{"formula": "YO(OH)", "sg": "Cmc21, #36", "xc": "r2SCAN+rVV10", "heat of formation [eV per atom]": -2.86}
{"formula": "Ba2CdO2S", "sg": "R3m", "case": "gap: HSE06, wavelength: 589, thickness: 500", "xc": "r2SCAN with independent particles and HSE06's gap, at 589 nm", "589 nm refractive index": 2.14, "Δn(589 nm)": 0.110}